Calculated properties

PBE gives the H<sub>2</sub>N–Si(O)–O–Si–OH dimer on a surface strained by +1% an IP of 4.40 eV.